At the r²SCAN level, a solid solution of hafnium in copper shows a slope of the stacking-fault energy of -1.24 mJ/m² per at.%, a stacking-fault energy of the pure metal of 51.1 mJ/m² and a volume added per dissolved atom of 10.8 Å³.